Simulation summary

an O vacancy near the interface of amorphous Al2O3 on amorphous In3GaZn2O8, 5.2 Å into the amorphous Al2O3 from interface 2, at a site bonded to 3 Al by HSE06 (remark: one site in one model; shallow levels aren't counted; the defect moves or rebonds away from this site; a lower structure may be missing) -> stable defect charge from VBM to CBM of amorphous In<sub>3</sub>GaZn<sub>2</sub>O<sub>8</sub> 2 e
an O vacancy near the interface of amorphous HfO2 on amorphous In3GaZn2O8, 3.4 Å into the amorphous HfO2 from interface 2, at a site bonded to 4 Hf by r2SCAN (remark: one site in one model; shallow levels aren't counted; a lower structure may be missing) -> stable defect charge from VBM to CBM of amorphous In<sub>3</sub>GaZn<sub>2</sub>O<sub>8</sub> 2 e